Simulation summary

At the r2SCAN+U level, In2Cr3O8 (C2/m) (remark: has imaginary modes) shows a largest imaginary phonon frequency of -265 1/cm.

According to r2SCAN+U, Sr2MnWO6 (C2/m) (remark: has imaginary modes) has a largest imaginary phonon frequency of -63 1/cm and an upper limit of the phonon spectrum of 823 1/cm.

According to r2SCAN, K3NaCr2O8 (P-3m1) (remark: has imaginary modes) has a largest imaginary phonon frequency of -35 1/cm, an upper limit of the phonon spectrum of 1030 1/cm and a highest LO phonon frequency at Γ of 1030 1/cm.

According to r2SCAN+U, CuCo2F6 (P4_2/mnm) (remark: has imaginary modes) has a largest imaginary phonon frequency of -33 1/cm, an upper limit of the phonon spectrum of 545 1/cm and a highest LO phonon frequency at Γ of 537 1/cm.

At the r2SCAN level, LaMnS3 (Pnma) (remark: has imaginary modes) shows a largest imaginary phonon frequency of -92 1/cm.

According to r2SCAN+U, K3MoF6 (potassium hexafluoromolybdate(III)) (Fm-3m) (remark: has imaginary modes) has a largest imaginary phonon frequency of -105 1/cm and an upper limit of the phonon spectrum of 557 1/cm.

According to r2SCAN+U, K2NaFeO3 (Cmme) (remark: has imaginary modes) has a largest imaginary phonon frequency of -19 1/cm, an upper limit of the phonon spectrum of 734 1/cm and a highest LO phonon frequency at Γ of 731 1/cm.

According to r2SCAN, Pr2Fe2O3S2 (I4/mmm) (remark: has imaginary modes) has a largest imaginary phonon frequency of -16 1/cm and an upper limit of the phonon spectrum of 566 1/cm.

According to r2SCAN, Ba3VO6 (Cmc21) (remark: has imaginary modes) has a largest imaginary phonon frequency of -15 1/cm and an upper limit of the phonon spectrum of 847 1/cm.

At the r2SCAN level, CaGa2TeO6 (C2/c) (remark: has imaginary modes) shows a largest imaginary phonon frequency of -64 1/cm, an upper limit of the phonon spectrum of 797 1/cm and a highest LO phonon frequency at Γ of 795 1/cm.

According to r2SCAN, Sc3In3TiS8 (R-3m) (remark: has imaginary modes) has a largest imaginary phonon frequency of -18 1/cm.

According to r2SCAN, PrZn3P3 (P6_3/mmc) (remark: has imaginary modes) has a largest imaginary phonon frequency of -23 1/cm.

According to r2SCAN+U, FeBrO2 (P2/c) (remark: has imaginary modes) has a largest imaginary phonon frequency of -25 1/cm.

At the r2SCAN+U level, CuCoP2O7 (P1) (remark: has imaginary modes) shows a largest imaginary phonon frequency of -51 1/cm, an upper limit of the phonon spectrum of 1211 1/cm and a highest LO phonon frequency at Γ of 1211 1/cm.

According to r2SCAN, Sr3MoO6 (C2/m) (remark: has imaginary modes) has a largest imaginary phonon frequency of -82 1/cm and an upper limit of the phonon spectrum of 780 1/cm.

At the r2SCAN level, LaCuNb2O7Br (P4/mmm) (remark: has imaginary modes) shows a largest imaginary phonon frequency of -106 1/cm, an upper limit of the phonon spectrum of 1011 1/cm and a highest LO phonon frequency at Γ of 1006 1/cm.

At the r2SCAN+U level, Sr3Mn2ZrO9 (P-3m1) (remark: has imaginary modes) shows a largest imaginary phonon frequency of -57 1/cm and an upper limit of the phonon spectrum of 841 1/cm.

At the r2SCAN level, YCuSnSe3 (Cmcm) (remark: has imaginary modes) shows a largest imaginary phonon frequency of -60 1/cm, an upper limit of the phonon spectrum of 221 1/cm and a highest LO phonon frequency at Γ of 221 1/cm.

According to r2SCAN, Sr2CaWO6 (Pmmn) (remark: has imaginary modes) has a largest imaginary phonon frequency of -168 1/cm and an upper limit of the phonon spectrum of 875 1/cm.

At the r2SCAN level, KInW2O8 (potassium indium tungstate) (P-3m1) (remark: has imaginary modes) shows a largest imaginary phonon frequency of -40 1/cm and an upper limit of the phonon spectrum of 1018 1/cm.

According to r2SCAN, Ge2SbO6 (C2/c) (remark: has imaginary modes) has a largest imaginary phonon frequency of -497 1/cm.

According to r2SCAN+U, Co2P2O7 (cobalt pyrophosphate) (P-1) (remark: has imaginary modes) has a largest imaginary phonon frequency of -18 1/cm, an upper limit of the phonon spectrum of 1224 1/cm and a highest LO phonon frequency at Γ of 1224 1/cm.

At the r2SCAN level, hexagonal plutonium trihydride (P6_3/mmc) (remark: has imaginary modes) shows a largest imaginary phonon frequency of -150 1/cm, an upper limit of the phonon spectrum of 1409 1/cm and a highest LO phonon frequency at Γ of 1409 1/cm.

At the r2SCAN level, high carnegieite (NaAlSiO4) (remark: has imaginary modes) shows a largest imaginary phonon frequency of -43 1/cm, an upper limit of the phonon spectrum of 1163 1/cm and a highest LO phonon frequency at Γ of 1163 1/cm.